DFT (PBE) gives cubic MoCoBa₂O₆ (No. 225) (remark: not the ground state) a lowest optical phonon frequency at Γ (imaginary shown as negative) of 113.6 cm⁻¹. DFT (PBE) predicts that MgCu3O4 (P-43m) has a magnetic moment of 0.33 μB per atom. DFT (PBE) predicts that hexagonal ordered ZnS₀.₅Se₀.₅ (No. 186) (remark: without LO-TO splitting) has a highest optical phonon frequency at Γ of 321 cm⁻¹. PET-OMAD-S (machine-learned potential) gives tetragonal SnCd₃Te₄ (No. 123) a bulk modulus K of 49 GPa. DFT (PBE) predicts that orthorhombic ordered Ga₀.₇₅Al₀.₂₅As (No. 38) has an average volume per atom of 23.9 Å3/atom. r2SCAN meta-GGA gives tetragonal HgZn₂SeTe₂ (No. 119) a bulk modulus K of 50 GPa. DFT (PBEsol) predicts that monoclinic ordered Ge₀.₁₂₅Si₀.₈₇₅C (No. 6) (cell parameters taken from SnSi₇C₈) has a calculated band gap Eg of 1.86 eV. PW91 gives monoclinic ordered Sn₀.₅Ge₀.₅S (No. 8) an E_f of -0.33 eV/atom.